DFT results

* Al4Gd4O11 [P1, triclinic]: r2SCAN meta-GGA gap slope with pressure 6.9 meV/GPa, calculated gap slope with log volume -1.21 eV, calculated least direct gap slope with log volume -1.39 eV, log moment slope with log volume 0.02, hydrostatic bulk modulus 176 GPa
* InCs3P2 [P-1, triclinic]: r2SCAN+rVV10 electron density of states mass 0.32 m_e, effective density of conduction states at 300 K 4.5e+18 per cm³, distance to the next conduction band 0.17 eV, hole mass 2.5 m_e, hole density of states mass 3.5 m_e, effective density of valence states at 300 K 1.6e+20 per cm³
* CuMnP2O8 [P21/m, monoclinic]: r2SCAN+U net magnetic moment 0.33 μB/atom
* Ba3SrY2Sb2O12 [R3]: r2SCAN meta-GGA elastic constant (C11) 229 GPa, elastic constant (C12) 107 GPa, elastic constant (C13) 93.6 GPa, elastic constant (C33) 230 GPa, elastic constant (C44) 71.6 GPa, elastic constant (C14) -1.2 GPa
* TaSb2 [I4/mcm]: r2SCAN meta-GGA electrons per atom (filled shells, Ta 5d) 4.2, band centre from the Fermi level (filled shells, Ta 5d) -2.83 eV, electrons per atom (filled shells, Sb 5s) 1.6, band centre from the Fermi level (filled shells, Sb 5s) -10.02 eV, electrons per atom (filled shells, Sb 5p) 3.3, band centre from the Fermi level (filled shells, Sb 5p) -3.84 eV
* GaVHf [Imma, orthorhombic]: r2SCAN meta-GGA plasma frequency 2.32 eV, rms Fermi velocity 2.49 ×10⁵ m/s, resistivity times mean free path 25.1 ×10⁻¹⁶ Ω m², lowest plasma frequency 1.65 eV, highest plasma frequency 2.91 eV, resistivity times mean free path along best axis 16.8 ×10⁻¹⁶ Ω m²
* Pd4ScLa [Cmcm, orthorhombic]: r2SCAN meta-GGA wavelength (dip in reflectance) 700 nm, reflectance (dip in reflectance) 48 %
* TbBa2SbO6 [Fm-3m, cubic]: HSE06 hybrid DFT (remark: 4f levels left out) calculated least direct gap 5.66 eV, calculated band gap with spin-orbit coupling 5.65 eV, calculated least direct gap with spin-orbit coupling 5.65 eV
* NpCr2Tl3Se6 [C2/m, monoclinic]: r2SCAN+rVV10 calculated band gap 0.00 eV
* GaZnPtRh [Pmmm, orthorhombic]: r2SCAN meta-GGA shear modulus 75.5 GPa, Young's modulus 201 GPa, Poisson ratio 0.33, density 13 g/cm³, hydrostatic bulk modulus 202 GPa, universal anisotropy index 0.86
* PdSc2B6 [Pbam, orthorhombic]: r2SCAN meta-GGA colour CIELAB (L*) 74, colour CIELAB (a*) -2, colour CIELAB (b*) 3, colour CIELAB (C*) 4
* PtPd4La [Cmmm, orthorhombic]: r2SCAN meta-GGA bulk modulus 150 GPa